Computed values

Calculations on the nearest metal to an H on metal at interstitial H (charge -1) in amorphous InGaZnO4 with HSE06 on r2SCAN geometries (remark: such values missed their lab check; a learned potential made the glass; some sites aren't minima in HSE06; some sites include a lasting rearrangement of the glass; most sites probably have a lower form) yield a ⁷¹Ga QCC magnitude (C_Q), avg. of 18 sites where the metal is Ga of 19.9 MHz, a ⁷¹Ga nuclear quadrupole coupling constant C_Q (smallest absolute value, 18 sites with Ga in that position) of 6.7 MHz, a max abs(C_Q) of ⁷¹Ga for 18 sites with Ga as that atom of 37.7 MHz, a standard deviation (1σ) of the magnitude of the ⁷¹Ga quadrupolar coupling constant C_Q over 18 sites where that atom is Ga of 9.3 MHz and a mean absolute quadrupolar coupling constant C_Q (e²qQ/h) of ⁷¹Ga over the 8 sites with 4 O and 1 H neighbours of 22.4 MHz.